First-principles data

r2SCAN+rVV10 predicts that a surface O atom (bonded to 2 Hf, and to Mo of the adsorbate; 0.5 Å above the adsorbate-free surface's top heavy atom) beside reacted MoF6 (split into F4Mo (on Hf and O) and 2 × F (on Hf)) on bare monoclinic HfO2(001) (coverage 0.95 per nm²) (remark: the surface is metastable, as it has a lower form; other products may be lower) has a shortest O–Hf bond length of 2.29 Å, a largest bonded O–Hf distance of 2.38 Å and a substrate–adsorbate bond distance d(O–Mo) of 1.77 Å.